Simulation summary

La6Sn2NO [Fm-3m], As substituting for N, 1 in 4 by WC (remark: doubtful: it includes the strain energy of another functional's geometry) → substitution energy 3.27 eV
Cd1 Mg2 N2 [I4/mmm, tetragonal], (1 1 0) surface plane, 8.8 Å film by hybrid DFT (HSE06) → calculated band gap 1.33 eV
Pt4 Yb3 [R-3, rhombohedral], Pd_Pt defect (site 1 of 3), 1 in 16 by hybrid DFT (HSE06) (remark: doubtful: it includes the strain energy of another functional's geometry) → substitution energy 0.18 eV
Hf4NiPtSi6 [Fmm2] by DFT (r2SCAN) → volume 16.0 Å³ per atom
Co1 Fe4 Ni1 Pd2 [P4/mmm, tetragonal], Va_Ni⁰ defect, 32-atom cell by PBEsol+DMFT → largest lasting moment of a d shell in the paramagnet 2.619 μB, largest instantaneous moment of a d shell 2.818 μB
Cr1 Na3 O4, (100) thin film, about 10 Å thick (on the ordered crystal's own axes) by hybrid DFT (HSE06) → ionization potential 4.39 eV
Mn3 N2, (101) thin film, about 11 Å thick, with Fe for the outermost Mn by hybrid DFT (HSE06) → calculated band gap 0.00 eV
KAuO2 [Cmcm] by hybrid DFT (HSE06) → calculated band gap 3.31 eV
Ag1 Cu1 In2 Se2 Te2 [C2, monoclinic], Va_Te⁰ defect, 32-atom cell, from the pure elements by r2SCAN+SOC (remark: doubtful: it includes the strain energy of another functional's geometry) → formation energy 2.04 eV
T2-Ta5B2Si [I4/mcm], neutral Ta vacancy (9-fold site), 32-atom cell, from the pure elements by DFT (r2SCAN) → formation energy 4.76 eV
Al9 Nb1 Ti2 [Immm, orthorhombic], N_i⁰ defect, 36-atom cell, from the pure elements by hybrid DFT (HSE06) (remark: doubtful: it includes the strain energy of another functional's geometry) → formation energy -0.46 eV
As4 Si3 [P-43m, cubic], Si_i⁰ defect, 56-atom cell by DFT (r2SCAN) → largest shift of a host atom 1.918 Å